ordered In0.5Al0.5Se, 2D slab
functional: GGA-PBEsol
formation energy: -0.5 eV/atom

HgMgCd2S2Te2 [Cm, No. 8]
functional: GGA-PBEsol
formation energy: -0.5 eV/atom